Compound, Space group, System, Theory, Remark, Result
platinum(IV) sulfide (PtS2), P-3m1, "P dopant on a S site, -0.8% (0001) epitaxial strain, dopant fraction 1/18", r2SCAN meta-GGA, doubtful: it includes the strain energy of another functional's geometry, substitution energy 0.7 eV
tetragonal PbTiO3, P4mm, "H substituting for O (next to 1 Ti), 5.56% H", DFT (PBEsol), -, lattice constant a 3.917 Å; lattice constant c 3.984 Å; mean distance from the doped site to its nearest neighbour 2.042 Å; change in volume per atom -2.886 %
tungsten(VI) oxide (WO3), P4/nmm, "neutral O-site vacancy (next to 1 W), supercell of 32 atoms", DFT (PBE), -, largest shift of a host atom 0.445 Å
RuIr, P4/mmm, "(110) surface, 7.6 Å film", r2SCAN meta-GGA, -, calculated band gap 0.0 eV
HgCd2SeTe2, P3m1, -, PET-MAD-S 1.6 (machine-learned potential), -, energy of formation -0.5 eV/atom
Bi2O2Te, I4/mmm, -, MACE-MPA-0 (machine-learned potential), -, energy of formation -1.0 eV/atom
CuCoSi4(11-20) slab, R-3m, 5.8 Å slab, DFT (PBEsol), -, surface energy 1.5 J/m2
Al5Cu4Ni(010) slab, Cm, 6.1 Å slab, DFT (PBEsol), -, work function 4.7 eV